DFT results

## a-InGaZnO₄ at a low density of 4.75 g/cm³, Zn atom (bonded to 4 O; 3.97 Å from the defect) at interstitial H (charge -1; as a hydroxyl; nearest metals Ga at 2.5 Å, Zn at 2.5 Å, Ga at 2.9 Å, Zn at 2.9 Å and Zn at 3.2 Å)
LAK on r2SCAN geometries results
remark: such values missed their lab check; a learned potential made the glass; metals trap two of the electrons, and in HSE06 such forms are almost never as stable as charge +1; includes a lasting rearrangement of the glass
⁶⁷Zn quadrupole coupling C_Q (eQV_zz/h): 23.8 MHz